Computed values

r²SCAN+rVV10 run on short-circuited Au(001)/PbTiO3(001)/Au(001) capacitor with a tetragonal P4mm film, film 16 cation planes thick, bottom/top terminal layers TiO2/PbO, fcc Au electrodes adopting the film's in-plane lattice parameter, abrupt, single-domain, polarization directed toward the upper interface, layer count begins at the interface the polarization points away from (remark: not checked against measurements; the electrode is strained by up to 5.7%) finished: plane-resolved DOS at E = E_F in cation plane no. 13 = 0.0012 per eV per cation, plane-resolved DOS at E = E_F in cation plane no. 14 = 0.0054 per eV per cation, plane-resolved DOS at E = E_F in cation plane no. 15 = 0.021 per eV per cation, plane-resolved DOS at E = E_F in cation plane no. 16 = 0.14 per eV per cation
r²SCAN+rVV10 run on short-circuited Ni(001)/PbZr0.5Ti0.5O3(001)/Ni(001) capacitor with a tetragonal P4mm film, 16 cation planes thick, ending in (Zr,Ti)O2 below and PbO above, ordered alloy, fcc Ni strained to fit the film, single domain, polarized away from the top interface, planes counted from the interface that the polarization points away from (remark: not checked against measurements; an interface reacted) finished: plane-resolved DOS at E = E_F in cation plane no. 13 = 0.0072 per eV per cation, plane-resolved DOS at E = E_F in cation plane no. 14 = 0.22 per eV per cation, plane-resolved DOS at E = E_F in cation plane no. 15 = 0.028 per eV per cation, plane-resolved DOS at E = E_F in cation plane no. 16 = 0.18 per eV per cation